At the r2SCAN level, TaCoCu2Al4 (P4/mmm) (remark: doubtful) shows a highest spin moment of any atom of 1.282 μ_B.
At the PBE+U level, Fe2GaAsO6 (No. 146) shows a highest spin moment of any atom of 4.250 μ_B.